Simulation summary

r2SCAN gives CuRuO4 (space group Cmmm) a ΔR between polarizations at 633 nm of 5 points.

r2SCAN+rVV10 predicts that LiPrAg2P2 (space group P-3m1) has a mass density of 6.43 g/cm^3 and an E_hull (compound itself excluded from the hull) of 27 meV atom⁻¹.

Meep, on r2SCAN+rVV10 gives Ba2NiZn (space group R3m) a contrast for dense lines and spaces on the mask of 96.2 % and a mask-induced best-focus difference between two pitches of 14.7 nm.

r2SCAN gives an Al11O15N(1 1 0) slab (space group P1) (remark: may be polar) a specific surface energy of 1.76 J/m2.

r2SCAN gives the rubidium scandium indium oxide Rb2Sc2In2O7 (space group P-31m) a G-modulus of 47 GPa and an E of 122 GPa.

HSE06 fit to orders predicts that the cobalt platinum oxide CoPt3O6 (space group Cmmm) (transition: Néel) has a mean-field T_N from exchange constants fitted to magnetic orderings in HSE06 of 6 K, a Weiss temperature θ from exchange constants fitted to HSE06 spin-configuration energies of -3 K, a spin-wave bandwidth (HSE06, total-energy mapping) of 1 meV and a HSE06 magnon velocity vm by the energy-mapping method of 0.6 km/s.

r2SCAN+rVV10, for the best-conducting or the mean polarisation predicts that the dysprosium selenide Dy3Se2 (space group R-3m) (remark: above a zero of ε1 at 0.74 eV that is too damped to count) has a ħω_p of the lowest plasmon (most conductive polarisation or polarisation average) of 13.68 eV.

r2SCAN gives the Lu-Ni-Sn compound LuNiSn4 (space group Cmmm) a calculated E_gap of 0.00 eV.

r2SCAN predicts that the Ag-Al compound AgAl3 (space group Pmmn) has a mass density of 4.85 g/cm^3, an E_hull (compound itself excluded from the hull) of 6 meV atom⁻¹, an E_coh of 3.43 eV atom⁻¹ and a density of states at the Fermi energy of 0.28 per eV per atom.

r2SCAN+rVV10 predicts that Sc7As3Te6 (space group C2/m) has an enthalpy of formation of -1.49 eV atom⁻¹.

r2SCAN+rVV10 gives eta carbide (Fe2C) a G-modulus of 109 GPa and an E of 285 GPa.

r2SCAN predicts that a Mg6SiO8(2 1 1) slab (space group Fm-3m) has a specific surface energy of 2.26 J/m2.